First-principles data

- AgK$_7$O$_4$ (space group Imm2, #44): r²SCAN theoretical density 2.595 g cm⁻³, ⟨d$_{NN}$⟩ 2.484 Å, length of lattice vector a 8.093 Å, unit cell dimension b 8.654 Å, c-axis length 8.144 Å, avg. NN distance at the Ag site (3 neighbors) 2.361 Å